MgZn3O4 [Cm] / PBE / ρ_calc: 4.801 g/cm^3 / average distance from each atom to its closest neighbor: 1.991 angstrom / length of lattice vector a: 10.54 angstrom / b lattice parameter: 6.568 angstrom / length of lattice vector c: 7.744 angstrom / lattice angle β of the conventional cell: 132.7 deg
Fe5CoRhPd3 [No. 99] / PBE / ρ_calc: 9.477 g/cm^3 / average distance from each atom to its closest neighbor: 2.599 angstrom / length of lattice vector a: 2.733 angstrom / length of lattice vector c: 17.84 angstrom / average distance from Co to its 12 nearest neighbors: 2.549 angstrom / average distance from Rh to its 12 nearest neighbors: 2.663 angstrom
ordered In0.5Al0.5P0.75As0.25 [No. 6] / PBEsol / ρ_calc: 3.992 g/cm^3 / average distance from each atom to its closest neighbor: 2.440 angstrom / length of lattice vector a: 7.008 angstrom / b lattice parameter: 4.047 angstrom / length of lattice vector c: 13.45 angstrom / lattice angle β of the conventional cell: 100.0 deg
CaSO3 [Pnma] / PBE / ρ_calc: 2.782 g/cm^3 / average distance from each atom to its closest neighbor: 1.722 angstrom / length of lattice vector a: 6.762 angstrom / b lattice parameter: 8.387 angstrom / length of lattice vector c: 5.059 angstrom / average distance from S to its 3 nearest neighbors: 1.554 angstrom
ordered HgSe0.25S0.25Te0.5 [No. 6] / LDA / ρ_calc: 8.087 g/cm^3 / average distance from each atom to its closest neighbor: 2.622 angstrom / average distance from Se to its 4 nearest neighbors: 2.673 angstrom / average distance from S to its 4 nearest neighbors: 2.577 angstrom
Pt5Au3 [No. 139] / PBE / ρ_calc: 19.80 g/cm^3 / average distance from each atom to its closest neighbor: 2.834 angstrom / length of lattice vector a: 5.668 angstrom / length of lattice vector c: 8.178 angstrom / average distance from Pt to its 12 nearest neighbors: 2.853 angstrom / average distance from Au to its 12 nearest neighbors: 2.853 angstrom
CuAu-ordered In0.5Ga0.5P [No. 115] / PBEsol / ρ_calc: 4.522 g/cm^3 / average distance from each atom to its closest neighbor: 2.417 angstrom / average distance from Ga to its 4 nearest neighbors: 2.382 angstrom / average distance from In to its 4 nearest neighbors: 2.522 angstrom
LaY2AlO6 [Cmc21] / r²SCAN / ρ_calc: 5.280 g/cm^3 / average distance from each atom to its closest neighbor: 2.001 angstrom / length of lattice vector a: 8.866 angstrom / b lattice parameter: 11.45 angstrom / length of lattice vector c: 5.452 angstrom / average distance from La to its 7 nearest neighbors: 2.470 angstrom
rock-salt LiCl [Fm-3m] / r²SCAN / ρ_calc: 2.156 g/cm^3; vs lab value: density 2.068 g/cm³ (rock salt, 295 K, X-ray density)
ScInSiGeO7 [No. 1] / PBE / ρ_calc: 4.447 g/cm^3 / average distance from each atom to its closest neighbor: 1.770 angstrom / length of lattice vector a: 4.873 angstrom / b lattice parameter: 5.510 angstrom / length of lattice vector c: 5.513 angstrom / average distance from Ge to its 4 nearest neighbors: 1.764 angstrom
Ta3Fe [No. 225] / PBEsol / ρ_calc: 15.93 g/cm^3 / average distance from each atom to its closest neighbor: 2.726 angstrom / length of lattice vector a: 6.296 angstrom / average distance from Ta to its 8 nearest neighbors: 2.726 angstrom / average distance from Fe to its 8 nearest neighbors: 2.726 angstrom
AlIn3N2P2 [R3m] / LDA / ρ_calc: 5.268 g/cm^3 / average distance from each atom to its closest neighbor: 2.134 angstrom / length of lattice vector a: 7.368 angstrom / length of lattice vector c: 18.56 angstrom / mean nearest-neighbor distance dNN(Al): 1.932 angstrom / mean nearest-neighbor distance dNN(In): 2.195 angstrom
TiVMo6N8 [No. 164] / PBEsol / ρ_calc: 8.509 g/cm^3 / average distance from each atom to its closest neighbor: 2.127 angstrom / length of lattice vector a: 5.641 angstrom / length of lattice vector c: 5.569 angstrom / average distance from Ti to its 6 nearest neighbors: 2.127 angstrom / average distance from V to its 6 nearest neighbors: 2.109 angstrom
In3Al3Ga2As8 [Pm] / LDA / ρ_calc: 5.026 g/cm^3 / average distance from each atom to its closest neighbor: 2.470 angstrom / length of lattice vector a: 9.992 angstrom / b lattice parameter: 4.085 angstrom / length of lattice vector c: 9.998 angstrom / lattice angle β of the conventional cell: 109.5 deg
Ag2BC [No. 187] / r²SCAN / ρ_calc: 7.416 g/cm^3 / average distance from each atom to its closest neighbor: 2.055 angstrom / average distance from B to its 2 nearest neighbors: 1.426 angstrom / average distance from C to its 2 nearest neighbors: 1.426 angstrom
TcNi [No. 123] / PBEsol / ρ_calc: 10.72 g/cm^3 / average distance from each atom to its closest neighbor: 2.539 angstrom / average distance from Tc to its 12 nearest neighbors: 2.580 angstrom / average distance from Ni to its 12 nearest neighbors: 2.580 angstrom
Ca4Bi2S [No. 69] / PBEsol / ρ_calc: 4.672 g/cm^3 / average distance from each atom to its closest neighbor: 2.814 angstrom / average distance from S to its 4 nearest neighbors: 2.567 angstrom
ordered Al0.25Ga0.75Sb [No. 215] / PBE / ρ_calc: 4.994 g/cm^3 / average distance from each atom to its closest neighbor: 2.692 angstrom / length of lattice vector a: 6.219 angstrom / average distance from Ga to its 4 nearest neighbors: 2.692 angstrom / average distance from Al to its 4 nearest neighbors: 2.695 angstrom
ordered Cd0.25Mg0.75S0.25Te0.75 [No. 25] / PBE / ρ_calc: 3.947 g/cm^3 / average distance from each atom to its closest neighbor: 2.663 angstrom / length of lattice vector a: 4.478 angstrom / b lattice parameter: 9.004 angstrom / length of lattice vector c: 6.263 angstrom / average distance from Mg to its 4 nearest neighbors: 2.714 angstrom
CsTlIBr2 [No. 123] / PBE / ρ_calc: 4.776 g/cm^3 / average distance from each atom to its closest neighbor: 3.235 angstrom / length of lattice vector a: 5.932 angstrom / length of lattice vector c: 6.166 angstrom / average distance from Br to its 2 nearest neighbors: 2.966 angstrom / average distance from I to its 2 nearest neighbors: 3.083 angstrom
CdZnO2 [Cmmm] / PBE / ρ_calc: 5.698 g/cm^3 / average distance from each atom to its closest neighbor: 2.052 angstrom / length of lattice vector a: 8.067 angstrom / b lattice parameter: 8.848 angstrom / length of lattice vector c: 3.427 angstrom / average distance from Cd to its 4 nearest neighbors: 2.226 angstrom
ordered Ba0.5Sr0.5Zr0.5Ti0.5O3 [No. 25] / PBEsol / ρ_calc: 5.758 g/cm^3 / average distance from each atom to its closest neighbor: 2.142 angstrom / length of lattice vector a: 4.065 angstrom / b lattice parameter: 5.709 angstrom / length of lattice vector c: 5.717 angstrom / average distance from Ti to its 6 nearest neighbors: 1.982 angstrom
NaLi7B4O10 [P1] / PBE / ρ_calc: 2.122 g/cm^3 / average distance from each atom to its closest neighbor: 1.599 angstrom / length of lattice vector a: 5.737 angstrom / b lattice parameter: 6.265 angstrom / length of lattice vector c: 6.653 angstrom / average distance from Na to its 4 nearest neighbors: 2.334 angstrom
W2S3O3 [No. 69] / r²SCAN / ρ_calc: 5.648 g/cm^3 / average distance from each atom to its closest neighbor: 2.068 angstrom / length of lattice vector a: 7.556 angstrom / b lattice parameter: 8.470 angstrom / length of lattice vector c: 9.405 angstrom / average distance from O to its 2 nearest neighbors: 1.910 angstrom